DFT results

Within r2SCAN, the Ag-Cu compound AgCu3 [P4/mmm] is found to have a length of lattice vector a of 2.745 Å and a cell parameter along the c axis of 13.73 Å.

Neutral He_i in potassium palladium selenide K2Pd3Se4 [Fddd] (36-atom cell) was studied in HSE06, where its calculated largest eigenvalue gap in the neighborhood of the Fermi level equals 1.537 eV and its calculated energy of the lowest unoccupied state relative to the highest occupied state equals 1.537 eV.

Within r2SCAN, Ga_Si (site 2 of 3) in barium silicide BaSi6 [Cmcm] (1 in 36) is found to have a length of lattice vector a of 4.456 Å, a b of 10.46 Å, a cell parameter along the c axis of 12.10 Å, an average nearest-neighbor distance at the 4-coordinate dopant site of 2.462 Å and a relative change in volume per atom of 0.504 %.

A (100)-oriented surface of BPSe4 [I-4] (8.4 Å film) was studied in r2SCAN+rVV10 (remark: doubtful: it includes the strain energy of another functional's geometry), where its surface energy σ equals 0.66 J m-2.

Neutral V_Ga (site 4 of 4) in ordered In0.125Ga0.5Al0.375N [Pm] (64-atom cell) was studied in vdW-DF2, where its cell spin magnetic moment equals 3 μB and its maximum site-projected spin moment equals 0.657 μB.

P_O in Fr4OCl2 [I4/mmm] (1 in 5) was studied in PBEsol (remark: doubtful: the moment doesn't fit the electron count, so bands are partly filled on this k-mesh), where its calculated largest eigenvalue gap in the neighborhood of the Fermi level equals 0.215 eV and its calculated energy of the lowest unoccupied state relative to the highest occupied state equals 0.000 eV.

A (001)-oriented surface of CeSF (cerium fluorosulfide) [P4/nmm] (13.8 Å film) was studied in HSE06 (remark: doubtful: it includes the strain energy of another functional's geometry), where its surface energy σ equals -1.79 J m-2.

Within vdW-DF-C09, a two-dimensional (2D) nanosheet of ordered Sn0.5Ge0.5Se [P21/m] (2 layers) is found to have an electron affinity χ of 3.64 eV.

Cd3ZnSTe3 [Amm2] was studied in HSE06, where its length of lattice vector a equals 4.422 Å, its b equals 8.958 Å and its cell parameter along the c axis equals 12.57 Å.

Within r2SCAN+D3(BJ)-ATM+SOC, Ta_Y in B2 YIn (1 in 16) is found to have a DOS near EF (about ±0.4 eV) of 0.607 states/eV per atom.

A (100)-oriented surface of yttrium osmium silicide YOs2Si2 [I4/mmm] (6.2 Å film) was studied in HSE06, where its DOS near EF (about ±0.2 eV) equals 0.471 states/eV per atom.

Within r2SCAN+SOC, neutral Zr_Pt in Zr-Pt-Pd-In compound ZrPtPdIn [F-43m] (32-atom cell) is found to have a DOS near EF (about ±0.4 eV) of 0.588 states/eV per atom.

ordered NbTe1.5Se1.5 [Pm] was studied in LDA (remark: doubtful: it includes the strain energy of another functional's geometry), where its ΔH_mix relative to NbTe3 (P21/m) and NbSe3 (P21/m) equals 15.04 meV per atom.

the Sc-Fe-Ga compound ScFe5Ga7 [Imm2] was studied in vdW-DF-C09, where its DOS near EF (about ±0.4 eV) equals 0.632 states/eV per atom, its spin polarization ratio near the Fermi energy equals -19.49 % and its maximum site-projected spin moment equals 2.235 μB.

Within r2SCAN, neutral V_Se (site 1 of 3) in a sheet of ordered Hf0.75Ti0.25S1.25Se0.75 (36-atom cell) is found to have an ionization potential of 5.42 eV.

A (111)-oriented surface of Eu-Pd compound EuPd3 [Pm-3m] (7.1 Å film) was studied in PBEsol, where its net magnetic moment μ equals 1.60 μ_B/atom.

A (100)-oriented surface of zinc cadmium oxide Zn2CdO3 [Cmc21] (10.1 Å film) was studied in PBEsol+D3, where its surface energy σ equals 1.52 J m-2.

Cr_Cu in CuBC4N4 (copper(I) tetracyanoborate) [P-43m] (1 in 4) was studied in HSE06, where its calculated largest eigenvalue gap in the neighborhood of the Fermi level equals 2.967 eV, its calculated energy of the lowest unoccupied state relative to the highest occupied state equals 2.967 eV, its cell spin magnetic moment equals 5 μB and its maximum site-projected spin moment equals 3.450 μB.

Within HSE06, Ge_Al (next to 6 Al, 4 Co, 2 Ni and 2 Ru) in Ru-Co-Ni-Al compound Ru2Co3NiAl6 [Pmmm] (1 in 12) is found to have a DOS near EF (about ±0.4 eV) of 0.205 states/eV per atom.

A (001)-oriented surface of aluminum vanadium oxide Al2V2O7 [C2/c] (9.7 Å film) was studied in HISS, where its calculated band-gap energy equals 3.92 eV.

Within rVV10, a two-dimensional (2D) nanosheet of hafnium tin platinum selenide HfSn2PtSe8 [Cm] (1 layer) is found to have a calculated band-gap energy of 0.72 eV.

Within PBEsol+DMFT, L21 NbCo2Al is found to have a largest long-lived d-shell local moment in the paramagnetic state of 0.567 μB and a max. d-shell μ_inst of 1.709 μB.

Within r2SCAN, Zr8OsRu [P-1] is found to have a bulk modulus K of 114 GPa.

Co_Ni (site 2 of 7) in Ni-Cu compound Ni13Cu3 [Amm2] (1 in 26) was studied in PBEsol, where its DOS near EF (about ±0.4 eV) equals 1.397 states/eV per atom, its spin polarization ratio near the Fermi energy equals -56.85 %, its cell spin magnetic moment equals 15.39 μB and its maximum site-projected spin moment equals 1.766 μB.